First-principles data

r²SCAN+rVV10 gives a neutral Sn atom on Si's site in clean Si(001)-2×1, with its top layer of P (2.36 nm² cell) (remark: includes a rearrangement of the surface; its k-points omit Γ, so the gap may be too wide) a highest occupied level of the slab (with Sn in the third atomic layer (under a dimer row), relative to vacuum) of -5.81 eV and a lowest unoccupied level of the slab (with Sn in the third atomic layer (under a dimer row), relative to vacuum) of -4.64 eV.
ωB97M-V//ωB97X-D3(BJ) predicts that gaseous SiCl2(NEt2) (name: dichloro(diethylamido)silicon) (remark: not checked against measurements) has a vertical ionization energy of 7.55 eV, an AIE of 6.42 eV, a vertical electron affinity of 1.19 eV, an adiabatic electron affinity of 2.39 eV and an anion vertical detachment energy of 3.33 eV.